{"formula": "SnSi2CGe2", "sg": "P1", "case": "Al substituting for Sn (next to 2 C and 2 Ge), 1 in 6", "xc": "GGA-PBEsol", "ΔE_sub [eV]": -0.93}
{"formula": "Ba2TiSnO6", "sg": "Pmm2", "case": "substitutional Cl impurity at the O site (site 5 of 5), 1 of 24 replaced", "xc": "GGA-PBE", "ΔE_sub [eV]": 2.98}
{"formula": "ordered Hf0.75Zr0.25O2", "sg": "Amm2", "case": "substitutional Si impurity at the Hf site (site 1 of 2), 1 of 6 replaced", "xc": "PET-OMat-S+D3(BJ) (machine-learned potential)", "ΔE_sub [eV]": 2.94}
{"formula": "ordered Ge0.0625Si0.9375", "sg": "P3m1", "case": "substitutional B impurity at the Si site (site 1 of 15), 1 of 45 replaced", "xc": "GGA-PBEsol", "ΔE_sub [eV]": 0.69}
{"formula": "Cu", "sg": "Fm-3m", "case": "Li substituting for Cu, 1 in 27", "xc": "PET-MAD-S 1.6 (machine-learned potential)", "ΔE_sub [eV]": -0.17}
{"formula": "NbMoS4", "sg": "P-6m2", "case": "substitutional Sc impurity at the Nb site, 1 of 4 replaced", "xc": "PBE+D3(BJ)", "ΔE_sub [eV]": 0.06}
{"formula": "SnGe2O6", "sg": "C2/c", "case": "substitutional Ga impurity at the Sn site, 1 of 4 replaced", "xc": "PET-OMat-S+D3(BJ) (machine-learned potential)", "ΔE_sub [eV]": 1.06}
{"formula": "SbSBr (antimony sulfobromide)", "sg": "Pnma", "case": "substitutional As impurity at the S site, 1 of 8 replaced", "xc": "PET-OMat-S (machine-learned potential)", "remark": "doubtful: it includes the strain energy of another functional's geometry", "ΔE_sub [eV]": 1.32}
{"formula": "Zr6CN3", "sg": "R3", "case": "substitutional O impurity at the N site (site 3 of 3), 1 of 9 replaced", "xc": "GGA-PBE", "ΔE_sub [eV]": -1.97}
{"formula": "Mn3Fe3Co2", "sg": "P-4m2", "case": "substitutional Cr impurity at the Mn site (next to 4 Fe and 4 Mn), 1 of 12 replaced", "xc": "GGA-PBEsol", "remark": "doubtful", "ΔE_sub [eV]": -0.21}
{"formula": "W6RhPt", "sg": "P4/mmm", "case": "substitutional Au impurity at the Pt site, 1 of 4 replaced", "xc": "MACE-MPA-0 (machine-learned potential)", "ΔE_sub [eV]": 1.37}
{"formula": "GeSSe", "case": "substitutional P impurity at the S site in a sheet, 1 of 12 replaced", "xc": "GGA-PBE", "remark": "doubtful: it includes the strain energy of another functional's geometry", "ΔE_sub [eV]": 1.37}
{"formula": "ZnAl2O4 (zinc aluminate)", "sg": "I4_1/amd", "case": "substitutional Hg impurity at the Al site, 1 of 8 replaced", "xc": "MACE-MPA-0+D3(BJ) (machine-learned potential)", "ΔE_sub [eV]": 9.27}
{"formula": "rhombohedral iron(III) fluoride", "case": "substitutional Cl impurity at the F site, 1 of 24 replaced", "xc": "WC", "remark": "not the ground state; doubtful: it includes the strain energy of another functional's geometry", "ΔE_sub [eV]": 2.23}
{"formula": "CaNi2Si", "sg": "P6_3/mmc", "case": "substitutional Cu impurity at the Ni site, 1 of 16 replaced", "xc": "PET-OMat-S (machine-learned potential)", "ΔE_sub [eV]": 0.40}
{"formula": "ZrAgCu4", "sg": "F-43m", "case": "Ta substituting for Zr, 1 in 4", "xc": "PET-OMAD-S (machine-learned potential)", "ΔE_sub [eV]": 1.45}
{"formula": "rutile magnesium fluoride", "case": "substitutional S impurity at the F site, 1 of 16 replaced", "xc": "SevenNet-l3i5 (machine-learned potential)", "ΔE_sub [eV]": 6.94}
{"formula": "LaAgHf2O6", "sg": "Pmn21", "case": "N substituting for O (site 3 of 4), 1 in 24", "xc": "r2SCAN+D3(BJ)-ATM", "remark": "doubtful: it includes the strain energy of another functional's geometry", "ΔE_sub [eV]": 5.08}
{"formula": "GaBSb2", "sg": "R3m", "case": "substitutional Sn impurity at the Sb site (next to 3 B and 1 Ga), 1 of 14 replaced", "xc": "GGA-PBE", "remark": "doubtful: it includes the strain energy of another functional's geometry", "ΔE_sub [eV]": -0.09}
{"formula": "Pt2Al3", "sg": "P-3m1", "case": "substitutional Ge impurity at the Al site (11-fold site), 1 of 18 replaced", "xc": "r²SCAN", "ΔE_sub [eV]": 1.46}
{"formula": "B2 ScAg", "sg": "Pm-3m", "case": "substitutional Ti impurity at the Sc site, 1 of 16 replaced", "xc": "GGA-PBE", "ΔE_sub [eV]": 1.13}
{"formula": "ordered Ge0.875Si0.125", "sg": "Amm2", "case": "substitutional P impurity at the Si site, 1 of 4 replaced", "xc": "GGA-PBE", "remark": "doubtful: it includes the strain energy of another functional's geometry", "ΔE_sub [eV]": 0.34}
{"formula": "cubic Ag2O", "sg": "Pn-3m", "case": "N substituting for O, 1 in 8", "xc": "PW91", "remark": "doubtful: it includes the strain energy of another functional's geometry", "ΔE_sub [eV]": 2.94}
{"formula": "Al4Hf2C5", "sg": "C2/m", "case": "substitutional Mo impurity at the Hf site, 1 of 6 replaced", "xc": "LAK", "remark": "doubtful: it includes the strain energy of another functional's geometry", "ΔE_sub [eV]": 2.62}